1. NbReMo2Se8 [Pmm2], -1.5% biaxial strain in the (010) plane: DFT (LDA) DOS within ~0.4 eV of EF 0.455 states/eV per atom